Calculated properties

YSF (#187), on the lattice of YSeF | r2SCAN meta-GGA | average nearest-neighbor distance: 2.545 Å | avg. NN distance at the S site (12 neighbors): 3.045 Å
In2Ga2AlN5 (#160) | HSE06 hybrid DFT | calculated minimum direct energy gap: 1.649 eV | hole eff. mass (directional harmonic avg.): 0.467 m₀